ordered In₀.₆Ga₀.₄Te (I4/mmm, No. 139), (001) surface, 15.0 Å film by HSE12 (remark: doubtful: it includes the strain energy of another functional's geometry) → surface energy 0.2 J/m²
NbW₄Mo (C2/m, No. 12), (100) surface, 15.5 Å film by DFT (r2SCAN) → surface energy 3.6 J/m²
BaMgS₂ (Pnma, No. 62), (100) surface, 7.1 Å film by hybrid DFT (HSE06) → surface energy 0.6 J/m²
AgCu₂ (I4/mmm, No. 139), (110) surface, 7.7 Å film by vdW-DF-C09 → surface energy 1.8 J/m²
wurtsalt ZnZrN2 (P3m1), (11-20) surface, 9.8 Å film by SCAN+rVV10 (remark: doubtful: it includes the strain energy of another functional's geometry) → surface energy 1.8 J/m²
MgScRhPd (F4̄3m, No. 216), (110) surface, 11.2 Å film by r²SCAN+SOC → surface energy 1.5 J/m²
LaTlSSe (R3m), (11-20) surface, 4.3 Å film by hybrid DFT (HSE06) → surface energy 0.4 J/m²
HfZrCoAs (P2₁/m, No. 11), (100) surface, 9.9 Å film by HISS (remark: doubtful: it includes the strain energy of another functional's geometry) → surface energy 1.6 J/m²
Ti2CSb (R-3m), (11-20) surface, 9.6 Å film by hybrid DFT (HSE06) (remark: doubtful: it includes the strain energy of another functional's geometry) → surface energy 1.7 J/m²
TiNbWAl (F4̄3m, No. 216), (110) surface, 4.5 Å film by PET-OMat-S (machine-learned potential) → surface energy 2.0 J/m²
SrMg₂Pt (Cmcm, No. 63), (001) surface, 12.2 Å film by PET-MAD-S 1.6 (machine-learned potential) → surface energy 0.7 J/m²
α-Na₂UO₄, (100) surface, 14.2 Å film by r²SCAN+D3(BJ) → surface energy 0.8 J/m²
AgInSTe (Cc, No. 9), (010) surface, 8.6 Å film by DFT-LDA (remark: doubtful: it includes the strain energy of another functional's geometry) → surface energy 0.4 J/m²
ScAuIn (P6₃/mmc, No. 194), (101̄0) surface, 16.5 Å film by DFT (PBEsol) → surface energy 1.4 J/m²
Cs2ThI6 (Fm-3m), (111) surface, 13.7 Å film by hybrid DFT (HSE06) → surface energy 0.0 J/m²
La₃GeS₂ (P3̄m1, No. 164), (112̄0) surface, 10.6 Å film by hybrid DFT (HSE06) (remark: doubtful: it includes the strain energy of another functional's geometry) → surface energy 1.0 J/m²
BaPt₂Al₂ (P4/nmm, No. 129), (100) surface, 6.6 Å film by hybrid DFT (HSE06) (remark: doubtful: it includes the strain energy of another functional's geometry) → surface energy 0.8 J/m²
Y₅ZrSb₆ (C2/m, No. 12), (010) surface, 12.8 Å film by PET-MAD-S 1.6 (machine-learned potential) → surface energy 1.1 J/m²
Lu2ZrO5 (Cmcm), (010) surface, 10.9 Å film by r²SCAN+D3(BJ)-ATM → surface energy 1.4 J/m²
Ti₂Se₃ (P2₁/m, No. 11), (010) surface, 8.8 Å film by DFT (PBEsol) → surface energy 0.8 J/m²
Ru₂CuAl₃ (Cmmm, No. 65), (010) surface, 18.7 Å film by DFT (PBEsol) → surface energy 2.2 J/m²
Pt₂PdSn₆ (P3̄m1, No. 164), (101̄0) surface, 3.9 Å film by DFT (r2SCAN) (remark: doubtful: it includes the strain energy of another functional's geometry) → surface energy 0.8 J/m²
Ir3PtGa4 (P4/mmm), (110) surface, 8.2 Å film by HISS (remark: doubtful: it includes the strain energy of another functional's geometry) → surface energy 1.8 J/m²
Y₂MnAsO₈ (I4̄m2, No. 119), (100) surface, 3.5 Å film by DFT (PBEsol) → surface energy 0.7 J/m²